First-principles data

The etch step CH2F2(g) → CH2F (on 1 O and 1 Ti) + F (on 1 Ti) (CH2F2 breaking its C-F bond) on bare (101)-oriented anatase TiO2 surface (1.16 nm² cell) was studied in r2SCAN+rVV10 (remark: charges from the smooth valence density), where its total Bader charge of the atoms that came from the gas (at the transition state) equals -0.01 e and its total Bader charge of the atoms that came from the gas (with the products adsorbed) equals -0.02 e.
Within ωB97X-D3(BJ), gaseous Ca(OH) (name: hydroxocalcium) is found to have a Hirshfeld charge on the Ca atom of 0.42 e, a Hirshfeld charge on the hydroxo ligand of -0.42 e, a Hirshfeld spin population on the Ca atom of 0.99 and a Hirshfeld spin population on the hydroxo ligand of 0.01.
BaRu3Sn6 [No. 63] (r2SCAN structure, axes c < a < b) was studied in PBEsol + Boltzmann transport with a constant mean free path (remark: not checked against measurements), where its transverse orbital magnetoresistance Δρ/ρ (averaged over three axes, with field times mean free path at 100 T nm) equals 3.7 %, its transverse orbital magnetoresistance Δρ/ρ (averaged over three axes, with field times mean free path at 1000 T nm) equals 110 %, its longitudinal orbital magnetoresistance Δρ/ρ (averaged over three axes, with field times mean free path at 100 T nm) equals 1.2 % and its longitudinal orbital magnetoresistance Δρ/ρ (averaged over three axes, with field times mean free path at 1000 T nm) equals 18 %.
Within RPBE//rev-vdW-DF2, the reaction Ta((CH3)3CN)* → Ta(CH3C(CH2)(CH3)N)* + H* on N-terminated ε-TaN(10-11) (remark: this method puts whole depositions too far uphill) is found to have a reaction energy (each species adsorbed separately) of -0.78 eV.
The ligand transfer F* + AlCl(CH3)2 → Cl* + AlF(CH3)2, which hands Cl to a top Ga atom (originally bonded to 3 F and 2 O; already with 2 Cl in place of as many F) on fluorinated β-Ga2O3(010) with 11.6 F/nm² (1.37 nm² cell) was studied in transition-state theory on RPBE//r2SCAN+rVV10 (remark: r2SCAN+rVV10 missed its lab check on barriers; a higher saddle may lie on the way; the products lie above the transition state; the surface is metastable, as it has a lower form), where its log10 of the rate constant of crossing the barrier in s⁻¹ (from the adsorbed state, 150 °C) equals -1.0, its log10 of the rate constant of crossing the barrier in s⁻¹ (from the adsorbed state, 250 °C) equals 1.4 and its log10 of the rate constant of crossing the barrier in s⁻¹ (from the adsorbed state, 350 °C) equals 3.1.
the gas-phase dissociation Sb2⁻ → Sb⁻ + Sb (parent molecule: diantimony) was studied in ωB97M-V//ωB97X-D3(BJ) (remark: not checked against measurements), where its dissociation energy at 0 K equals 2.86 eV.
gaseous Ru(MeCp)2 (name: bis(methylcyclopentadienyl)ruthenium) was studied in ωB97M-V//ωB97X-D3(BJ), where its Ru 4d share of the orbital emptied by vertical ionization equals 85 %, its C 2p share of the orbital emptied by vertical ionization equals 13 % and its root-mean-square radius of the orbital emptied by vertical ionization equals 1.4 Å.
Within RPBE//rev-vdW-DF2, an adlayer of NbCp on Si-terminated NbSi2(10-12) (2.05 nm² cell) (remark: not checked against measurements) is found to have a mean formation energy per adsorbate (0.5 per nm², against Nb(s), CH4(g) and H2(g)) of 4.36 eV, a mean formation energy per adsorbate (1.0 per nm², against Nb(s), CH4(g) and H2(g)) of 4.38 eV, a mean formation energy per adsorbate (1.5 per nm², against Nb(s), CH4(g) and H2(g)) of 4.63 eV and a mean formation energy per adsorbate (3.9 per nm², against Nb(s), CH4(g) and H2(g)) of 5.74 eV.
Within r2SCAN-D4//ωB97X-D3(BJ), the process e⁻ + InH(NH3) → In(NH3)⁻ + H (DEA, gas phase, product anion as loosely associated fragments) (remark: not checked against measurements) is found to have a thermochemical threshold energy at 0 K of 2.21 eV.
Within scalar-relativistic MP2, an isolated pair of neutral O and Cu atoms (lowest electronic state found, relative to the separate atoms) (remark: not checked against measurements) is found to have an interaction energy (0.9 Å apart) of 45.27 eV, an interaction energy (1 Å apart) of 25.66 eV, an interaction energy (1.1 Å apart) of 13.50 eV, an interaction energy (1.2 Å apart) of 5.599 eV, an interaction energy (1.3 Å apart) of 1.372 eV and an interaction energy (1.4 Å apart) of -0.895 eV.
Within ωB97M-V//ωB97X-D3(BJ), gaseous CH2C≡CH (name: propargyl radical) (remark: not checked against measurements) is found to have a vertical ionization energy of 8.59 eV, a vertical electron affinity of 0.67 eV and an anion vertical detachment energy of 1.51 eV.
Within r2SCAN+rVV10//rev-vdW-DF2, the reaction TiI4* → TiI3* + I* on N/Ti-terminated TiN(100) (remark: this method puts whole depositions too far uphill; an adsorbed state has a lower form, perhaps behind a barrier) is found to have a reaction energy (each species adsorbed separately) of -1.43 eV.